Simulation summary

lone Cu atom adsorbed on Ti(0001) with both in-plane lattice constants expanded by 3% / PBEsol / closest Ti separation at the diffusion saddle point (lowest-barrier hop): 2.49 angstrom / vertical distance above the clean surface's outermost atom at the saddle of the minimum-barrier hop: 1.79 angstrom / absolute Hirshfeld spin moment of the adatom at the saddle point of the easiest hop: 0.03 μB
a single Zn adatom on bare TiN(111), ending in Ti / rev-vdW-DF2 (remark: the program warned about an electronic state) / closest Ti separation at the diffusion saddle point (lowest-barrier hop): 2.58 angstrom / vertical distance above the clean surface's outermost atom at the saddle of the minimum-barrier hop: 2.06 angstrom / q_Bader(TS), lowest-barrier hop: -0.38 e / absolute Hirshfeld spin moment of the adatom at the saddle point of the easiest hop: 0.01 μB